First-principles data

crystal; case; functional; remark; result
amorphous HfO2 with 6.7 OH per nm²; "reaction [C4H9S]* + GaMe3 → Me* + [C4H9S]GaMe2 (GaMe3 = trimethylgallium) at a full inhibitor layer of butanethiol (bound by BuSH + OH* → C4H9S* + H2O; 3.3 per nm²), less one molecule per cell,, 1.19 nm² cell"; ωB97M-V//r²SCAN+rVV10; "not checked against measurements; one patch of a glass that a learned potential made"; overall reaction energy, separated reactants to separated products 1.91 eV
NH-covered TiN(111) with one group on every site that the next nitrogen layer would occupy; reaction MoF6 → MoF5* + F*, A = 0.93 nm² per cell; RPBE//r²SCAN+rVV10; "r2SCAN+rVV10 missed its lab check on barriers; a structure isn't fully relaxed"; transition-state level, with the zero of energy at the separated reactants 0.52 eV
amorphous SiO₂ with a methylated surface, used as a model of SiOCH, having 2.8 Si-CH₃ and 1.4 OH per square nanometer; "H2 adsorbed on a full inhibitor layer of butyltrihydroxysilane (bound by Si(nBu)(OH)3 → SiC4H11O3* + H*; 2.8 per nm²), at a gas pressure of 10 Pa, in a 1.45 nm² simulation cell"; transition-state theory on HSE06-D3(BJ)//r²SCAN+rVV10; "r2SCAN+rVV10 missed its lab check on layers' densities and losses; one patch of a glass that a learned potential made; the slab may have a lower form"; log10 of the equilibrium site occupancy (fraction of sites) by the intact molecule at 250 °C, neglecting reactions -7.0
clean (101̄0) surface of ruthenium; "HfCl4 adsorbed on a full inhibitor layer of (dimethylamino)trimethylsilane (bound by SiMe3(NMe2) → SiC5H14N* + ½ H2; 2.2 per nm²), A = 0.92 nm² per cell"; r²SCAN+rVV10; "not checked against measurements; it binds more strongly between the inhibitors; r2SCAN+rVV10's magnetism here may be an artefact"; molecular adsorption energy, E(surface + molecule) − E(surface) − E(molecule) -0.94 eV